DFT results

1. hafnium titanium carbide (HfTi4C5) [R-3m]: SevenNet-l3i5 (machine-learned potential) ΔHf -0.9 eV atom⁻¹
2. HgCdTl4Si2Se8 [P-42m]: LDA (remark: doubtful: it includes the strain energy of another functional's geometry) ΔHf -0.4 eV atom⁻¹
3. RePt6Zn intermetallic [P4/mmm]: SCAN (remark: doubtful: it includes the strain energy of another functional's geometry) ΔHf -0.2 eV atom⁻¹
4. Ti3SSe3Te2 [P3m1]: r2SCAN+D3(BJ) ΔHf -1.2 eV atom⁻¹
5. Ag2In5 intermetallic [C2/m]: SevenNet-0 (machine-learned potential) (remark: doubtful: it relaxed to a cell whose proportions differ from the given one's by over 8%) ΔHf 0.0 eV atom⁻¹
6. K3AgH4 [Imm2]: r²SCAN ΔHf -0.2 eV atom⁻¹
7. Mn7Sn intermetallic [Fm-3m]: r²SCAN ΔHf 0.1 eV atom⁻¹
8. calcium silver zinc phosphide (Ca3Ag2Zn2P4) [P-3m1]: PET-OMat-S (machine-learned potential) ΔHf -0.7 eV atom⁻¹
9. Ba3Fe2PbO9 [P-3m1]: HSE (remark: not the ground state; doubtful: it includes the strain energy of another functional's geometry) ΔHf -1.9 eV atom⁻¹
10. HfZrSe2Te2 [P2/m]: LDA ΔHf -1.1 eV atom⁻¹
11. calcium lead copper oxide (CaPbCu4O6) [Pmm2]: WC (remark: doubtful: it includes the strain energy of another functional's geometry) ΔHf -1.1 eV atom⁻¹
12. Hf4RuAg3 intermetallic [P4/mmm]: PET-OMat-S (machine-learned potential) ΔHf -0.1 eV atom⁻¹